Calculated properties

When GeCl (space group R-3m) (temperature: 300, mass of: Cl, mass: 1.0) is calculated with Boltzmann equation in r²SCAN+D4, with Cl's mass set to 1, the κ-weighted median phonon MFP at room temperature with mass substitution on one element (Boltzmann transport, r2SCAN meta-GGA) is 37.4 nm.